Calculated properties

At the SevenNet-0 (machine-learned potential) level, indium lithium oxide (InLiO) (space group P4/mmm, #123) shows a B0 of 61 GPa.
At the MACE-MPA-0 (machine-learned potential) level, ordered PtGe₀.₁₂₅Si₀.₈₇₅ (space group Cm, #8) shows a B0 of 187 GPa.